Simulation summary

compound  space group  system  theory  remark  result  measured
Na2UO3  C2/m  -  vdW-DF2  -  maximum site-projected spin moment 1.972 μ_B  -
yttrium cobalt palladium carbide Y2CoPdC  P4/mmm  Cd_Pd defect, site fraction 1/6  PBEsol  -  substitution energy E_sub 0.75 eV  -
Co2NiCu3 intermetallic  P3m1  (11-20) slab, film 6.2 angstroms in thickness  EAM (force field)  -  specific surface energy 1.93 J m⁻²  -
orthorhombic potassium cyanide  Pmmn  -  LDA  -  heat of formation -0.24 eV per atom  KCN (Fm-3m): formation enthalpy = -113 kJ/mol (298 K)
titanium tungsten chromium nitride TiW2CrN2  P4mm  (110) slab, film 8.4 angstroms in thickness  r²SCAN+rVV10  -  calculated bandgap energy 0.00 eV  -
CaIr2Sn2  Cmme  Sr substituting for Ca, 1 in 6  rev-vdW-DF2  doubtful: it includes the strain energy of another functional's geometry  substitution energy E_sub -0.15 eV  -
Sr2FeTaO6  Fm-3m  neutral H interstitial, 30-atom cell, from the pure elements  r2SCAN  not the ground state  defect formation energy 3.31 eV  -
Ca2Ag5Zn2 intermetallic  P4/mmm  neutral Zn_Ca defect (12-fold site), 36-atom supercell  r2SCAN  -  mean outward relaxation of the nearest neighbours around the defect -0.131 Å; max. displacement of host atoms 0.134 Å  -
Y5CN4  R-3m  (11-20) slab, film 6.9 angstroms in thickness  HISS  doubtful  calculated bandgap energy 0.92 eV  -
Ga3AlBAs5  Imm2  (100) surface, 7.7 Å film  r²SCAN+D3(BJ)  -  ionisation energy 4.98 eV  -
Sc4Pd2AgIn intermetallic  R-3m  (10-10) slab, film 4.1 angstroms in thickness  PBEsol  -  work function φ 3.37 eV  -
ordered InP0.375As0.25Sb0.375  Cm  -  PBEsol  -  calculated energy separation between the highest filled and lowest empty states 0.000 eV  -
tungsten molybdenum silicide WMo4Si3  I4/mcm  (101) slab, film 10.9 angstroms in thickness  PBEsol  -  density of states within about 0.2 eV of the Fermi energy 0.752 states/eV per atom  -
dihafnium nitride  P-3m1  (11-20) slab, film 14.4 angstroms in thickness  optB86b-vdW  doubtful: it includes the strain energy of another functional's geometry  specific surface energy 2.52 J m⁻²  -
RbTl3Ta2S2Br10  Pmm2  -  r2SCAN  -  density ρ 5.654 g/cm^3; nearest-neighbor distance averaged over all atoms 2.742 Å; cell parameter a 7.263 Å; b lattice parameter 7.270 Å; c lattice constant 10.70 Å; mean interatomic distance between thallium and its 12 nearest neighbouring atoms 3.681 Å  -
nickel indium nitride Ni6In2N  Fm-3m  -  r2SCAN  -  cell parameter a 7.541 Å; density ρ 9.230 g/cm^3; nearest-neighbor distance averaged over all atoms 2.068 Å; mean interatomic distance between indium and its 12 nearest neighbouring atoms 2.666 Å  -